Simulation summary

compound; symmetry; theory; electronic DOS in a window of about ±0.4 eV centered on the Fermi energy [states/eV per atom]
A15 AlNb3; Pm-3n, No. 223; HSE06; 1.010